Ca<sub>2</sub>GeSiN<sub>4</sub> (space group I-4, No. 82), B substituting for Si (BSi), 1 in 4; r²SCAN; net spin moment of the cell: 1 μB; largest spin moment on one atom: 0.126 μB
InGa<sub>5</sub>PAs<sub>5</sub> (space group P1, No. 1); SevenNet-0 (machine-learned potential); shear modulus (Hill average): 25.52 GPa; Young's modulus (Hill average): 66.80 GPa; highest zone-centre vibration of the computed cell: 313.3 cm⁻¹; energy of mixing from Ga6PAs5 and In6PAs5 in the Cm structure: 10.41 meV/atom; Poisson's ratio (Hill average): 0.309; Vickers hardness (empirical estimate): 3.853 GPa
MnAu2Ag6 (space group C2/m), (100) surface, 11.7 Å film; HSE06; density of states within about 0.2 eV of the Fermi level: 0.267 states/eV per atom; spin polarisation near the Fermi level: -2.93 %; largest spin moment on one atom: 4.558 μB
Ag<sub>5</sub>Cu<sub>2</sub> (space group R-3m, No. 166), (11-20) surface, 7.0 Å film; AM05; work function: 4.08 eV
OSSb2Se (space group No. 12), two-dimensional (2D) nanosheet, 2 layers thick; r2SCAN+D3(BJ)-ATM; theoretical band gap: 1.76 eV
NbRu<sub>6</sub>Al<sub>5</sub> (space group Immm, No. 71), (001) surface, 6.4 Å film; HSE06; theoretical band gap: 0.00 eV
ordered Si<sub>0.5</sub>Ge<sub>0.5</sub>O<sub>2</sub> (space group I-4, No. 82); r²SCAN; median energy of the optical transitions: 12.52 eV; energy of mixing from SiO2 and GeO2 in the I-42d structure: 12.45 meV/atom
TaVSi (space group Pnma, No. 62), (001) surface, 11.8 Å film; r²SCAN; work function: 4.39 eV
TaNb<sub>2</sub>Si<sub>2</sub> (space group P4/mbm, No. 127), neutral vacant Ta site (VTa), 30-atom cell, from the pure elements; r2SCAN+D3(BJ)+SOC; defect formation energy: 2.50 eV
Ba2SiSe4 (space group P21/m), Sn substituting for Si, 1 in 4; WC (remark: doubtful: it includes the strain energy of another functional's geometry); substitution energy: 1.00 eV
Cs<sub>2</sub>ScCoBr<sub>6</sub> (space group P-3m1, No. 164), (10-10) surface, 6.6 Å film; PBEsol; electron affinity: 2.33 eV
Ti<sub>2</sub>Pt<sub>3</sub> (space group Cmcm, No. 63), (001) surface, 4.6 Å film; PBEsol; density of states within about 0.2 eV of the Fermi level: 0.818 states/eV per atom
ScHfCu (space group I4mm, No. 107), (110) surface, 11.1 Å film; PBEsol; surface energy: 1.52 J/m2
BaCaLa (space group P4/nmm, No. 129), (100) surface, 9.8 Å film; r2SCAN+SOC; surface energy: 0.54 J/m2
Hf<sub>4</sub>Zr<sub>2</sub>MnZn<sub>5</sub> (space group Cm, No. 8); HSE06 (remark: doubtful: it includes the strain energy of another functional's geometry); energy of mixing from Zr6MnZn5 and Hf6MnZn5 in the Immm structure: 0.321 meV/atom
Mo<sub>2</sub>Si (space group I4/mcm, No. 140), Cr substituting for Mo (CrMo), 1 in 16; PBEsol; density of states within about 0.4 eV of the Fermi level: 0.761 states/eV per atom